Computed values

- V_O + 2H defect complex in low-density amorphous InGaZnO$_4$ (4.75 g cm⁻³), E$_F$ = E$_C$, with ½O$_2$ and ½H$_2$ as reference states: HSE06 (relaxed in HSE06) (remark: a learned potential made the glass; not checked against measurements) std. dev. of formation energy over sites, q = +2 0.51 eV, std. dev. of formation energy over sites, q = 0 0.50 eV